First-principles data

Compound	Symmetry	Case	Theory	Remark	Result
tetragonal PdCa2H4	I4/mmm	-	vdW-DF-cx	-	electron band mass 0.24 m0
tetragonal CuAg5 (110) surface	P4/mmm	8.1 Å slab	HISS	-	WF 4.1 eV
orthorhombic Bi4TiHf3	Pmmn	neutral hafnium vacancy (next to 5 Bi, 3 Hf and 1 Ti), 32-site supercell, all Δμ = 0 relative to the elemental phases	optB88-vdW	doubtful: it includes the strain energy of another functional's geometry	defect formation enthalpy ΔHf 1.8 eV
rhombohedral CdUO4	R-3m	gallium substitutional on cadmium, 1 out of 4	DFT-HSE06	doubtful: it includes the strain energy of another functional's geometry	substitution energy -0.1 eV
trigonal GaB2P2Sb (11-20) surface	P3m1	7.2 Å slab	DFT-PBEsol	-	theoretical bandgap energy 0.2 eV
orthorhombic CuPd2La2	Immm	neutral copper vacancy, periodic cell with 40 atoms	DFT-r2SCAN	-	average outward displacement of the defect's nearest neighbors 0.053 Å; maximum host-atom displacement 0.061 Å
orthorhombic Si8C7Ge	Amm2	neutral germanium-on-silicon antisite (site 1 of 4), periodic cell with 32 atoms	PBEsol+D3(BJ)	-	theoretical gap between the highest occupied and lowest unoccupied levels 0.000 eV
tetragonal Co2CsP2	I4/mmm	-	DFT-HSE06	-	N(E) within ~0.2 eV of EF 0.178 states/eV per atom
orthorhombic Ga6Fe6Y	Immm	neutral gallium vacancy (site 3 of 3), periodic cell with 26 atoms	HSEsol	-	N(E) within ~0.4 eV of EF 0.387 states/eV per atom; electron spin polarization in an energy window around EF -14.66 %; net magnetic moment of the simulation cell (spin only) 30.9 Bohr magnetons; highest spin moment of any atom 2.913 Bohr magnetons
ZrSe2Cl2	-	fluorine substitutional on chlorine in a sheet, 25% F substitution	HISS	-	theoretical widest gap in the density of states around EF 2.753 eV; theoretical gap between the highest occupied and lowest unoccupied levels 2.753 eV
tetragonal Al2In2PAs3	P-4m2	neutral phosphorus-on-indium antisite, periodic cell with 32 atoms	r2SCANh	-	theoretical gap between the highest occupied and lowest unoccupied levels 0.519 eV
RbLiHgF6	P312	(11-20) surface, 5.4 Å film	DFT-PBEsol	-	CBM depth below vacuum 7.1 eV
rhombohedral TiSe2O6	R3	vanadium substitutional on titanium, 1 out of 4	DFT (LDA)	-	net magnetic moment of the simulation cell (spin only) 1 Bohr magnetons; highest spin moment of any atom 0.988 Bohr magnetons
Zr4GaB	P4/mcc	-	DFT (LDA)	-	formation energy -0.4 eV atom⁻¹
Ga2S2Te	I41md	-	PBEsol+D3(BJ)	-	theoretical widest gap in the density of states around EF 2.070 eV; theoretical gap between the highest occupied and lowest unoccupied levels 2.070 eV
Cr3Si-type V3Ge	-	manganese substitutional on germanium, 1 out of 8	DFT-r2SCAN	-	N(E) within ~0.4 eV of EF 1.092 states/eV per atom